PBEsol predicts that Co4Pd5PtNi2 (P1, No. 1) has a net magnetic moment μ of 0.89 μB/atom.
HSE06 gives Co2CuAl3(110) (P4/mmm, No. 123) (slab thickness = 10.0 Å) a net magnetic moment μ of 0.34 μB/atom.
HISS predicts that Co2AgCu(100) (I4/mmm, No. 139) (slab thickness = 3.6 Å) (remark: doubtful: the cells may be in different spin or electronic states, so their differences needn't come from the stated change) has a net magnetic moment μ of 1.02 μB/atom.
HSE06 gives VPd3 (Pm-3m, No. 221) a net magnetic moment μ of 0.53 μB/atom.
HSE06 predicts that a slab cut parallel to the (100) plane of ZrMnPt2 (ca. 8 Å thick, outermost manganese exchanged for iron) has a net magnetic moment μ of 1.00 μB/atom.
HSE06 predicts that a slab cut parallel to the (100) plane of Co3Ga (with a thickness of about 7 Å) has a net magnetic moment μ of 1.19 μB/atom.
PBEsol predicts that MoCo2Al(110) (Fm-3m, No. 225) (slab thickness = 4.1 Å) has a net magnetic moment μ of 0.11 μB/atom.
BEEF-vdW gives NaLiReI6 (P312, No. 149) (remark: not the ground state) a net magnetic moment μ of 0.33 μB/atom.
r2SCAN gives the (110) surface of TaNbCrFe (P4mm) (6.5 Å film) a net magnetic moment μ of 0.64 μB/atom.
GAM predicts that BaIrSbO6(11-20) (P312, No. 149) (slab thickness = 10.6 Å) has a net magnetic moment μ of 0.11 μB/atom.
r2SCAN gives Ba2CoN2(001) (I4/mmm, No. 139) (slab thickness = 12.7 Å) a net magnetic moment μ of 0.59 μB/atom.
TASK gives AmCl3 (P63/m) a net magnetic moment μ of 1.50 μB/atom.
HSEsol predicts that CuAgB2F10 (P4, No. 75) (remark: doubtful: the k-mesh, or the interpolation on it, may be too coarse) has a net magnetic moment μ of 0.06 μB/atom.
optB86b-vdW gives an atomically thin sheet of VPtSe3Te (Pm, No. 6) (number of layers: 2) a net magnetic moment μ of 0.16 μB/atom.
PBEsol+SOC gives HoFe2B2(100) (I4/mmm, No. 139) (slab thickness = 3.6 Å) a net magnetic moment μ of 1.42 μB/atom.
WC gives CuCrS2(11-20) (R3m, No. 160) (slab thickness = 6.9 Å) a net magnetic moment μ of 0.75 μB/atom.
BEEF-vdW gives D019 TiCo3 a net magnetic moment μ of 0.67 μB/atom.
PBEsol predicts that Na2US3(010) (C2/m, No. 12) (slab thickness = 11.9 Å) has a net magnetic moment μ of 0.33 μB/atom.
r2SCAN gives the (110) surface of WRhPt3Ni (Cmcm) (8.1 Å film) a net magnetic moment μ of 0.19 μB/atom.
vdW-DF-cx gives a slab cut parallel to the (111) plane of Ti3Ga (ca. 9 Å thick, outermost gallium exchanged for aluminum) a net magnetic moment μ of 0.26 μB/atom.
r2SCAN gives TaCrAlC(11-20) (P-6m2, No. 187) (slab thickness = 4.5 Å) (remark: doubtful: the cell's symmetry or starting geometry may have kept it from a lower structure) a net magnetic moment μ of 0.13 μB/atom.
PBEsol predicts that Fe2Co7Al3 (Immm, No. 71) has a net magnetic moment μ of 1.14 μB/atom.
PBEsol predicts that SmRh2Ge2 (I4/mmm) has a net magnetic moment μ of 1.17 μB/atom.
PBEsol+SOC predicts that the (100) surface of Hf2Co2Au (P4/mbm) (3.5 Å film) has a net magnetic moment μ of 0.27 μB/atom.